First-principles data

Na4Ce3PuS8 in R-3m by r2SCAN shifted to the HSE06 gap => n(0) 2.07, high-frequency relative permittivity 4.29, index of refraction at 589 nm 2.14, birefringence in the long-wavelength limit 0.146, refractive-index anisotropy at 589 nm 0.179, Abbe number (ν_d) 18
CsK3Cd2Pb2 in Pm by r2SCAN shifted to the HSE06 gap => n(0) 3.62, high-frequency relative permittivity 13.1, index of refraction at 589 nm 3.51, birefringence in the long-wavelength limit 0.935, refractive-index anisotropy at 589 nm 1.646, direct-transition absorption onset at α = 1 × 10⁴ cm⁻¹ 0.66 eV
YCmS3 in Cmcm by r2SCAN shifted to the HSE06 gap => n(0) 2.58, high-frequency relative permittivity 6.67, index of refraction at 589 nm 2.79, birefringence in the long-wavelength limit 0.105, refractive-index anisotropy at 589 nm 0.138, direct-transition absorption onset at α = 1 × 10⁴ cm⁻¹ 2.64 eV
Li2PbTeO6 in R3 by r2SCAN shifted to the HSE06 gap => n(0) 2.12, high-frequency relative permittivity 4.49, index of refraction at 589 nm 2.23, birefringence in the long-wavelength limit 0.008, refractive-index anisotropy at 589 nm 0.030, direct-transition absorption onset at α = 1 × 10⁴ cm⁻¹ 2.84 eV
Sc2S2BrCl in Pmm2 by r2SCAN+rVV10 shifted to the HSE06 gap => n(0) 2.26, high-frequency relative permittivity 5.12, index of refraction at 589 nm 2.40, birefringence in the long-wavelength limit 0.188, refractive-index anisotropy at 589 nm 0.265, Abbe number (ν_d) 12
K2AgSnF8 in P-1 by r2SCAN shifted to the HSE06 gap => n(0) 1.46, high-frequency relative permittivity 2.13, index of refraction at 589 nm 1.48, birefringence in the long-wavelength limit 0.124, refractive-index anisotropy at 589 nm 0.148, Abbe number (ν_d) 30
In2GaAlS4 in I-4 by r2SCAN+rVV10 shifted to the HSE06 gap => n(0) 2.72, high-frequency relative permittivity 7.41, index of refraction at 589 nm 3.08, birefringence in the long-wavelength limit 0.233, refractive-index anisotropy at 589 nm 0.264, direct-transition absorption onset at α = 1 × 10⁴ cm⁻¹ 2.38 eV
HgMnTc2O8 in P-3m1 by r2SCAN+U+rVV10 shifted to the HSE06 gap => n(0) 2.29, high-frequency relative permittivity 5.23, index of refraction at 589 nm 3.15, birefringence in the long-wavelength limit 0.106, refractive-index anisotropy at 589 nm 0.228, direct-transition absorption onset at α = 1 × 10⁴ cm⁻¹ 2.01 eV
C7H13FeNO9 in P-1 by r2SCAN+U+rVV10 shifted to the HSE06 gap => n(0) 1.76, high-frequency relative permittivity 3.09, index of refraction at 589 nm 1.82, birefringence in the long-wavelength limit 0.381, refractive-index anisotropy at 589 nm 0.767, direct-transition absorption onset at α = 1 × 10⁴ cm⁻¹ 1.91 eV
BaMnS2 in Pnma by r2SCAN+rVV10 shifted to the HSE06 gap => n(0) 2.31, high-frequency relative permittivity 5.32, index of refraction at 589 nm 2.44, birefringence in the long-wavelength limit 0.047, refractive-index anisotropy at 589 nm 0.050, Abbe number (ν_d) 13
TiOF2 (titanyl fluoride) in C2221 by r2SCAN shifted to the HSE06 gap => n(0) 1.88, high-frequency relative permittivity 3.53, index of refraction at 589 nm 1.93, birefringence in the long-wavelength limit 0.120, refractive-index anisotropy at 589 nm 0.138, Abbe number (ν_d) 23
MnSnGeO6 in P42nm by r2SCAN+U shifted to the HSE06 gap => n(0) 2.23, high-frequency relative permittivity 4.98, index of refraction at 589 nm 2.33, birefringence in the long-wavelength limit 0.131, refractive-index anisotropy at 589 nm 0.134, direct-transition absorption onset at α = 1 × 10⁴ cm⁻¹ 3.32 eV
LiTbP4O12 (lithium terbium polyphosphate) in C2/c by r2SCAN shifted to the HSE06 gap => n(0) 1.61, high-frequency relative permittivity 2.58, index of refraction at 589 nm 1.62, birefringence in the long-wavelength limit 0.028, refractive-index anisotropy at 589 nm 0.029, Abbe number (ν_d) 81
La3InSe6 in Cmc21 by r2SCAN+rVV10 shifted to the HSE06 gap => n(0) 2.58, high-frequency relative permittivity 6.65, index of refraction at 589 nm 2.80, birefringence in the long-wavelength limit 0.083, refractive-index anisotropy at 589 nm 0.108, direct-transition absorption onset at α = 1 × 10⁴ cm⁻¹ 2.73 eV
LuAgTe2 in P-3m1 by r2SCAN+rVV10 shifted to the HSE06 gap => n(0) 3.22, high-frequency relative permittivity 10.4, index of refraction at 589 nm 4.25, birefringence in the long-wavelength limit 0.045, refractive-index anisotropy at 589 nm 0.083, direct-transition absorption onset at α = 1 × 10⁴ cm⁻¹ 2.00 eV
KBiTeO6 in P312 by r2SCAN shifted to the HSE06 gap => n(0) 1.85, high-frequency relative permittivity 3.43, index of refraction at 589 nm 1.91, birefringence in the long-wavelength limit 0.119, refractive-index anisotropy at 589 nm 0.138, Abbe number (ν_d) 18
NaTl3Be2F8 in P-3m1 by r2SCAN shifted to the HSE06 gap => n(0) 1.70, high-frequency relative permittivity 2.91, index of refraction at 589 nm 1.73, birefringence in the long-wavelength limit 0.004, refractive-index anisotropy at 589 nm 0.005, Abbe number (ν_d) 34
La2AgF8 in C2/m by r2SCAN shifted to the HSE06 gap => n(0) 1.58, high-frequency relative permittivity 2.48, index of refraction at 589 nm 1.60, birefringence in the long-wavelength limit 0.113, refractive-index anisotropy at 589 nm 0.132, Abbe number (ν_d) 27
BaBe8As6 in R-3 by r2SCAN shifted to the HSE06 gap => n(0) 3.04, high-frequency relative permittivity 9.26, index of refraction at 589 nm 3.41, birefringence in the long-wavelength limit 0.097, refractive-index anisotropy at 589 nm 0.067, direct-transition absorption onset at α = 1 × 10⁴ cm⁻¹ 1.54 eV
Cs2KCrCl6 in Fm-3m by r2SCAN+U+rVV10 shifted to the HSE06 gap => n(0) 1.72, high-frequency relative permittivity 2.95, index of refraction at 589 nm 1.75, Abbe number (ν_d) 32, direct-transition absorption onset at α = 1 × 10⁴ cm⁻¹ 4.42 eV, theoretical energy difference ΔE (absorption onset minus band gap) 0.13 eV
RbMg4Sb2As in P4/mmm by r2SCAN+rVV10 shifted to the HSE06 gap => n(0) 2.84, high-frequency relative permittivity 8.04, index of refraction at 589 nm 3.24, birefringence in the long-wavelength limit 0.058, refractive-index anisotropy at 589 nm 0.053, direct-transition absorption onset at α = 1 × 10⁴ cm⁻¹ 1.47 eV
Ba2CoF6 in C2/m by r2SCAN+U shifted to the HSE06 gap => n(0) 1.56, high-frequency relative permittivity 2.45, index of refraction at 589 nm 1.57, birefringence in the long-wavelength limit 0.011, refractive-index anisotropy at 589 nm 0.012, Abbe number (ν_d) 82
C16H11BrO2 in P-1 by r2SCAN+rVV10 shifted to the HSE06 gap => n(0) 1.87, high-frequency relative permittivity 3.48, index of refraction at 589 nm 1.94, birefringence in the long-wavelength limit 0.246, refractive-index anisotropy at 589 nm 0.287, Abbe number (ν_d) 16
Ag2NpI6 in R3 by r2SCAN+rVV10 shifted to the HSE06 gap => n(0) 2.41, high-frequency relative permittivity 5.81, index of refraction at 589 nm 2.31, birefringence in the long-wavelength limit 0.026, refractive-index anisotropy at 589 nm 0.189, direct-transition absorption onset at α = 1 × 10⁴ cm⁻¹ 1.64 eV
Zn2(HPO3)2·5H2O in P-1 by r2SCAN shifted to the HSE06 gap => n(0) 1.52, high-frequency relative permittivity 2.32, index of refraction at 589 nm 1.53, birefringence in the long-wavelength limit 0.005, refractive-index anisotropy at 589 nm 0.006, Abbe number (ν_d) 72
PbMgCdF6 in P-31c by r2SCAN shifted to the HSE06 gap => n(0) 1.58, high-frequency relative permittivity 2.50, index of refraction at 589 nm 1.60, birefringence in the long-wavelength limit 0.011, refractive-index anisotropy at 589 nm 0.011, Abbe number (ν_d) 45
Na2MnGaF7 in P3121 by r2SCAN+U shifted to the HSE06 gap => n(0) 1.41, high-frequency relative permittivity 1.99, index of refraction at 589 nm 1.42, birefringence in the long-wavelength limit 0.003, refractive-index anisotropy at 589 nm 0.003, Abbe number (ν_d) 79
monoclinic lutetium nickelate by r2SCAN+U shifted to the HSE06 gap => n(0) 3.21, high-frequency relative permittivity 10.3, index of refraction at 589 nm 2.56, birefringence in the long-wavelength limit 0.164, refractive-index anisotropy at 589 nm 0.282, direct-transition absorption onset at α = 1 × 10⁴ cm⁻¹ 1.41 eV
C4H5AgN4S2 in P-1 by r2SCAN+rVV10 shifted to the HSE06 gap => n(0) 1.90, high-frequency relative permittivity 3.61, index of refraction at 589 nm 1.95, birefringence in the long-wavelength limit 0.398, refractive-index anisotropy at 589 nm 0.439, Abbe number (ν_d) 22
RbUOBr4 in C2/m by r2SCAN+rVV10 shifted to the HSE06 gap => n(0) 1.89, high-frequency relative permittivity 3.56, index of refraction at 589 nm 1.94, birefringence in the long-wavelength limit 0.129, refractive-index anisotropy at 589 nm 0.158, Abbe number (ν_d) 22
Ac(OH)2Cl in P21/m by r2SCAN shifted to the HSE06 gap => n(0) 1.77, high-frequency relative permittivity 3.12, index of refraction at 589 nm 1.79, birefringence in the long-wavelength limit 0.021, refractive-index anisotropy at 589 nm 0.021, Abbe number (ν_d) 55
Rb2MnSc2Se6 in C2/m by r2SCAN+rVV10 shifted to the HSE06 gap => n(0) 2.94, high-frequency relative permittivity 8.63, index of refraction at 589 nm 2.60, birefringence in the long-wavelength limit 0.609, refractive-index anisotropy at 589 nm 0.028, direct-transition absorption onset at α = 1 × 10⁴ cm⁻¹ 0.78 eV